Ag<sub>3</sub>CdTi<sub>4</sub>Zr<sub>4</sub> (I4mm) / DFT-r2SCAN / crystallographic density D<sub>x</sub> 7.082 g/cc / mean NN distance 2.857 angstrom / lattice parameter along the a axis 4.955 angstrom / lattice parameter c 18.96 angstrom / average nearest-neighbor distance at the 14-coordinate Cd site 3.153 angstrom
Sn<sub>2</sub>PdBa (Cmcm) / DFT-r2SCAN / crystallographic density D<sub>x</sub> 7.109 g/cc / mean NN distance 2.934 angstrom / lattice parameter along the a axis 4.866 angstrom / lattice parameter b 19.58 angstrom / lattice parameter c 4.718 angstrom / mean first-shell distance ⟨R⟩ for the Sn site 2.787 angstrom